Computed values

* IGZO (space group No. 10), point defect $\mathrm{Se_{O}}$, Ga and Zn ordered in rows, charge 0, on the O site with 1 Ga at 1.94 Å and 3 In at 2.21 to 2.23 Å, atom: In with 5 O at 2.11 to 2.29 Å and 1 Se at 2.52 Å, 2.5 Å from the defect: HSE06 ΔSCF on r2SCAN geometries (remark: such values missed their lab check, which had only other elements) indium 3d core-electron binding energy minus its value at the same site in the defect-free lattice -0.03 eV, In 3d core-level shift with respect to the site-averaged pristine bulk value 0.00 eV
* amorphous HfO2 with 6.7 OH per nm², H2 adsorbed on a full inhibitor layer of butanethiol (bound by BuSH + OH* → C4H9S* + H2O; 3.3 per nm²), 1.19 nm² cell: transition-state theory on rev-vdW-DF2//r2SCAN+rVV10 (remark: r2SCAN+rVV10 missed its lab check on layers' densities and losses; one patch of a glass that a learned potential made) base-10 logarithm of the rate constant for desorption of the intact molecule in s⁻¹ at 450 °C 13.1